Simulation summary

compound, symmetry, case, theory, remark, result
hydroxyl-covered α-Al2O3(0001) surface bearing 15.3 bridging OH groups nm⁻², -, "reaction O-H* + HfBr4 → O-HfBr3* + HBr (first ligand exchange), 1.37 nm² cell", transition-state theory on HSE06-D3(BJ)//r²SCAN+rVV10, r2SCAN+rVV10 missed its lab check on barriers; a lower path may exist, common logarithm of the rate constant in s⁻¹ for the adsorbed reactant to cross the barrier at 100 °C -6.4; common logarithm of the rate constant in s⁻¹ for the adsorbed reactant to cross the barrier at 200 °C -2.2; common logarithm of the rate constant in s⁻¹ for the adsorbed reactant to cross the barrier at 300 °C 0.6; common logarithm of the rate constant in s⁻¹ for the adsorbed reactant to cross the barrier at 400 °C 2.5
gas-phase protolysis Rh(C2H4)2Cp + N2H4 → Rh(NH2NH)(C2H4)2 + CpH, -, -, PW6B95-D3(BJ)//ωB97X-D3(BJ), the same calculation in ωB97M-V missed its lab check on activation energies, enthalpic barrier at 298 K from infinitely separated reactants along the singlet reaction path 138.2 kJ mol⁻¹
isolated S⁰–Se⁰ atom pair, -, "lowest electronic state found, the interaction energy over the bare nuclei's repulsion", scalar-relativistic r²SCAN, not checked against measurements, φ(r = 0.2 Å) 0.260; φ(r = 0.25 Å) 0.201; φ(r = 0.3 Å) 0.156; φ(r = 0.35 Å) 0.124; φ(r = 0.4 Å) 0.101; φ(r = 0.45 Å) 0.0838
gaseous Ir(O2CH)3, -, name: tris(formato)iridium, ωB97M-V//ωB97X-D3(BJ), not checked against measurements, first vertical ionization energy 8.99 eV; adiabatic ionization energy 8.84 eV; adiabatic electron affinity 1.89 eV; anion VDE 3.53 eV
an isolated pair of neutral Pd and Tl atoms, -, "lowest electronic state found, relative to the separate atoms", scalar-relativistic Hartree-Fock, not checked against measurements, pair interaction energy at an interatomic distance of 0.9 Å 488.5 eV; pair interaction energy at an interatomic distance of 1 Å 311.2 eV
the reaction NH3* + I* → NH2* + HI* on Si-terminated TaSi2(10-12), -, -, harmonic transition-state theory on RPBE//rev-vdW-DF2, -, "log₁₀(k_−1/s⁻¹), reverse step, per site with θ = 1 for each reacting adsorbate, T = 300 °C 6.6"
amorphous InGaZnO4 of low density (5.53 g/cm³), -, "H atom (neighbours Zn at 1.64 Å (which has 4 O), Ga at 1.96 Å (4 O); nearest O at 2.56 and 2.69 Å) at interstitial H (charge -1; as H on metal; nearest metals Zn at 1.6 Å, Ga at 2.0 Å, Zn at 3.0 Å, Zn at 3.1 Å and In at 3.2 Å)", HSE06 on r²SCAN geometries, "such values missed their lab check, which had only other elements; a learned potential made the glass; usually not the lowest form at this charge", ²H QCC (C_Q) 0.072 MHz; quadrupolar asymmetry parameter η_Q 0.06
amorphous In-Ga oxide (In:Ga = 1:1), -, "13 non-hydroxyl O atoms (those within 4 Å of the defect) at interstitial H (charge +1; as a hydroxyl; nearest metals In at 2.6 Å, In at 2.7 Å, Ga at 2.8 Å, In at 2.8 Å and Ga at 2.9 Å)", r2SCAN, "not checked against measurements; a learned potential made the glass; without the cell's charged background, about 0.2 eV higher per unit of positive charge", average initial-state O 1s core-level binding energy shift relative to the same atoms in the defect-free structure 0.16 eV
Cs atom adsorbed on free-standing graphene containing a divacancy with 4 O-for-C substitutions around its edge, -, where it lands, r²SCAN+rVV10, -, Bader charge of Cs 0.93 e; shortest Cs-O distance 2.96 Å
aqueous cleavage of the Sn-O bond of Sn(CH3)(OH)2-OSn(OH)2CH3 (a cluster model of a tin-oxo resist) by H2PO4⁻, -, "3 further explicit waters, etchant at 1 mol/L, a path on which the metal first binds the new group", ωB97M-V/SMD//B3LYP-D4, "this method missed its lab check; the vibrations don't confirm a saddle; includes the metal's uptake of water; the metal may hold too few waters; forms with a further bridge, which can be much lower, were left out", G(TS1) − G(separated reactants) for Sn–O formation at 25 °C -4.7 kJ mol⁻¹
the reaction CH3OH* → CH3O* + H* on Ru(0001) precovered with 1.9 (EtCp) per nm², -, 1.59 nm² cell, RPBE//rev-vdW-DF2, any barrier to entering the layer is left out, apparent activation energy relative to the gas-phase reactant 1.13 eV
the reaction SiCl2* → SiCl* + Cl* on Si-terminated CoSi2(111), -, -, optB88-vdW//rev-vdW-DF2, not checked against measurements, ΔE_rxn (species adsorbed separately) 0.20 eV
gaseous GeH2(CO), -, name: carbonyldihydridogermanium, ωB97M-V without VV10//ωB97X-D3(BJ), -, permanent electric dipole moment 0.95 D
reaction SiN(CH3)2* → N(CH3)2* + Si* on Si-terminated tetragonal MoSi2(112), -, -, harmonic transition-state theory on r²SCAN+rVV10//rev-vdW-DF2, "the same calculation in rev-vdW-DF2 missed its lab check on barriers; no saddle, as the path falls straight to the products", "log₁₀(k_−1/s⁻¹), reverse step, per site with θ = 1 for each reacting adsorbate, T = 300 °C 7.1"
cubic RhAl, Pm-3m, "slip by 1/2[1-11] on the (110) plane, under 3% compressive strain along the plane's normal, counting the work against that constant stress", PBEsol on r²SCAN geometries, not checked against measurements, "generalized stacking fault energy (GSFE) at the end of the slip path, relaxed only normal to the fault plane 1634 mJ/m²"
fully strained (unrelaxed in-plane) epitaxial Nb layer on Fe(100), -, 1 monolayer, r²SCAN+rVV10, -, "E_vac − E_F 4.66 eV; d_min(first layer–Fe_sub) 2.64 Å; mean Bader charge per first-layer atom 0.27 e; surface-layer spin moment per atom, magnitude, from Hirshfeld analysis 0.21 μB; top-layer ε_d relative to E_F 0.57 eV"